compound & space group & system & functional & remark & result \\
\hline
HfZrO4 & Pc & yttrium-vacancy pair (Y(Zr)–V(O)), O position, neighbour shell 1 Hf + 2 Zr averaging 2.11 Å, spin moment 0 μB at q = +1, 1 μB at q = 0 & HSE06 & such values missed their lab check & Franck–Condon relaxation energy in charge state +1 after a vertical transition from charge state 0 1.16 eV; S (q = +1, from the q = 0 geometry) 35; energy of the effective phonon mode at charge +1, 1D configuration coordinate for the +1/0 transition 28 meV; Franck–Condon relaxation energy in charge state 0 after a vertical transition from charge state +1 1.18 eV; S (q = 0, from the q = +1 geometry) 34; energy of the effective phonon mode at charge 0, 1D configuration coordinate for the +1/0 transition 29 meV \\
diamond cubic Si & Fd-3m & gold-sodium pair (Au(Si)–Na(i)), spin-polarized, total moment 1 μB at charge state +1 and 0 μB at charge state 0 & HSE06 & the spin is unsure; such values missed their lab check & Franck–Condon relaxation energy in charge state +1 after a vertical transition from charge state 0 0.12 eV; S (q = +1, from the q = 0 geometry) 6.3; energy of the effective phonon mode at charge +1, 1D configuration coordinate for the +1/0 transition 20 meV; Franck–Condon relaxation energy in charge state 0 after a vertical transition from charge state +1 0.12 eV; S (q = 0, from the q = +1 geometry) 6.3; energy of the effective phonon mode at charge 0, 1D configuration coordinate for the +1/0 transition 20 meV \\
zinc-blende SiC & - & platinum substituting for silicon, spin-polarized, total moment 0 μB at charge state +2 and 1 μB at charge state +1 & DD-r2SCAN & the same atoms are lower as another defect; such values missed their lab check & Franck–Condon relaxation energy in charge state +2 after a vertical transition from charge state +1 0.29 eV; S (q = +2, from the q = +1 geometry) 4.4; energy of the effective phonon mode at charge +2, 1D configuration coordinate for the +2/+1 transition 56 meV; Franck–Condon relaxation energy in charge state +1 after a vertical transition from charge state +2 0.28 eV; S (q = +1, from the q = +2 geometry) 4.0; energy of the effective phonon mode at charge +1, 1D configuration coordinate for the +2/+1 transition 59 meV \\
cubic Y2O3 & Ia-3 & Si on Y's site, on the Y site with 6 O neighbours at a mean 2.28 Å, net spin 1 μB at charge 0 and 0 μB at charge -1, in a metastable form at charge 0 & HISS & it has rearranged away from the named sites; one charge is never the lowest (negative U); such values missed their lab check & Franck–Condon relaxation energy in charge state 0 after a vertical transition from charge state -1 1.56 eV; S (q = 0, from the q = -1 geometry) 34; energy of the effective phonon mode at charge 0, 1D configuration coordinate for the 0/-1 transition 42 meV; Franck–Condon relaxation energy in charge state -1 after a vertical transition from charge state 0 1.57 eV; S (q = -1, from the q = 0 geometry) 32; energy of the effective phonon mode at charge -1, 1D configuration coordinate for the 0/-1 transition 45 meV \\